Y$_3$Cu$_8$Ga in Cm, monoclinic, substitutional Ag on the Cu site (AgCu) (site 2 of 4), 1/24 substitution by r²SCAN → density of electronic states g(E) within roughly 0.4 eV on either side of the Fermi level 0.510 states/eV per atom
HfTi$_3$Ge$_2$Si$_6$ in C2, monoclinic, neutral vacancy on the Si sublattice (VSi) (next to 4 Ge, 1 Hf, 5 Si and 4 Ti), supercell size: 36 atoms by GGA-PBEsol → density of electronic states g(E) within roughly 0.4 eV on either side of the Fermi level 0.438 states/eV per atom
Zr$_2$Co$_3$Si$_5$ in C2/c, monoclinic by rMS-RPBEl → density of electronic states g(E) within roughly 0.4 eV on either side of the Fermi level 0.310 states/eV per atom, spin polarisation in the vicinity of the Fermi level 1.58 %, largest atomic spin magnetic moment 0.409 μ_B
Ru$_2$Cu$_7$Al$_3$ in P3m1, trigonal by r2SCAN+SOC → density of electronic states g(E) within roughly 0.4 eV on either side of the Fermi level 0.460 states/eV per atom
Pt9AgCu2 in P4/mmm, Pb substituting for Ag, 1 in 4 by SOGGA → density of electronic states g(E) within roughly 0.4 eV on either side of the Fermi level 0.886 states/eV per atom
BaIrIn$_2$ in R3m, rhombohedral, substitutional Sn on the In site (SnIn) (site 2 of 2), 1/16 substitution by N12 → density of electronic states g(E) within roughly 0.4 eV on either side of the Fermi level 0.570 states/eV per atom
In$_4$AsSb$_3$ in P$\bar{1}$, triclinic, substitutional P on the As site (PAs), 1/4 substitution by r²SCAN → density of electronic states g(E) within roughly 0.4 eV on either side of the Fermi level 0.517 states/eV per atom
PdSn2 in Fm-3m by LAK (remark: doubtful) → density of electronic states g(E) within roughly 0.4 eV on either side of the Fermi level 0.375 states/eV per atom
Y$_2$BiTe in R$\bar{3}$m, rhombohedral, substitutional Se on the Te site (SeTe), 1/7 substitution by DFT-LDA → density of electronic states g(E) within roughly 0.4 eV on either side of the Fermi level 0.431 states/eV per atom
SnGe3C in Cm by BLYP → density of electronic states g(E) within roughly 0.4 eV on either side of the Fermi level 0.120 states/eV per atom
NbMo$_3$S$_7$Se in Pm, monoclinic by HSEsol (remark: doubtful) → density of electronic states g(E) within roughly 0.4 eV on either side of the Fermi level 0.187 states/eV per atom
SrPd$_2$GaSi in P4/nmm, tetragonal by MS-PBEl → density of electronic states g(E) within roughly 0.4 eV on either side of the Fermi level 0.535 states/eV per atom
MgTi2O4 in I41/amd, Cu substituting for Mg, 1 in 4 by SCAN+rVV10 (remark: doubtful: the cells may differ in a second way, such as a distortion that only some of them made, so their differences needn't come from the stated change) → density of electronic states g(E) within roughly 0.4 eV on either side of the Fermi level 0.410 states/eV per atom
SrNi$_4$Cu$_8$ in I4/mmm, tetragonal, substitutional Co on the Cu site (CoCu) (9-fold site), 3.12% Co doping by r²SCAN → density of electronic states g(E) within roughly 0.4 eV on either side of the Fermi level 0.605 states/eV per atom, spin polarisation in the vicinity of the Fermi level -12.51 %, largest atomic spin magnetic moment 2.044 μ_B
Ru$_2$CoAl$_3$ in I4/mmm, tetragonal by WC → density of electronic states g(E) within roughly 0.4 eV on either side of the Fermi level 0.721 states/eV per atom
MgRh$_2$Zn$_3$Si$_2$ in P3m1, trigonal by HSE12s → density of electronic states g(E) within roughly 0.4 eV on either side of the Fermi level 0.169 states/eV per atom
Ga4N2AsSb in P-4m2, P substituting for Sb, 1 in 4 by r²SCAN (remark: doubtful) → density of electronic states g(E) within roughly 0.4 eV on either side of the Fermi level 0.114 states/eV per atom
Cu2RhSe4 in P2/m, P substituting for Se (next to 2 Cu and 2 Rh), 1 in 16 by GAM → density of electronic states g(E) within roughly 0.4 eV on either side of the Fermi level 0.481 states/eV per atom
Zr$_5$V$_2$C$_2$N$_5$ in P1, triclinic by HSE12 → density of electronic states g(E) within roughly 0.4 eV on either side of the Fermi level 0.239 states/eV per atom
WMo8Pt3 in P2/m by optB88-vdW → density of electronic states g(E) within roughly 0.4 eV on either side of the Fermi level 0.858 states/eV per atom
A15 Nb$_3$Ir, substitutional Lu on the Ir site (LuIr), 25% Lu doping by vdW-DF2 → density of electronic states g(E) within roughly 0.4 eV on either side of the Fermi level 1.015 states/eV per atom
MgScPdNi in F$\bar{4}$3m, cubic by OFR2 → density of electronic states g(E) within roughly 0.4 eV on either side of the Fermi level 0.611 states/eV per atom
Rh$_3$Sn in Pm$\bar{3}$m, cubic by r²SCAN → density of electronic states g(E) within roughly 0.4 eV on either side of the Fermi level 0.984 states/eV per atom
PtPd$_9$Sn$_2$ in P4/mmm, tetragonal, substitutional Cd on the Sn site (CdSn), 1/4 substitution by r²SCAN → density of electronic states g(E) within roughly 0.4 eV on either side of the Fermi level 0.905 states/eV per atom